Q: What does rev-vdW-DF2//r2SCAN+rVV10 give for the reaction Ge-H* + Ti(NMe2)4 → Ge-Ti(NMe2)3* + HNMe2 (ligand exchange on a hydrogen-ended surface) on H-terminated Ge(100)-(2×1) with one H per dimer atom (in-plane supercell area 1.28 nm²) (remark: not checked against measurements)?
A: The adsorption energy before reaction (negative if bound) is -0.57 eV, the reaction energy (from the separated reactants to the separated products) is -0.44 eV, the reaction energy (from the separated reactants to the adsorbed products, before desorption) is -0.64 eV and the desorption energy of the gaseous product is 0.20 eV.

Task: estimate the HSE06-D3(BJ)//r2SCAN+rVV10 result for the reaction Si-H* + Co(iPr-amd)2 → Si-Co(iPr-amd)* + HiPr-amd (ligand exchange on a hydrogen-ended surface; iPr-amd = N,N'-diisopropylacetamidinato) on H-terminated Si(100)-(2×1) with one H per dimer atom (in-plane supercell area 1.18 nm²) (remark: not checked against measurements; a structure isn't fully relaxed).
Answer: adsorption energy before reaction (negative if bound) -0.98 eV, reaction energy (from the separated reactants to the separated products) 0.40 eV, reaction energy (from the separated reactants to the separated products, at the best site found) 0.35 eV and reaction energy (from the separated reactants to the adsorbed products, before desorption) -1.21 eV